Computed values

Task: estimate the DFT-r2SCAN result for C3GeSi5Sn [Cm] (remark: doubtful).
Answer: SnGeSi8–SnGeC8 mixing energy (Cm endmembers as reference) -142.7 meV atom⁻¹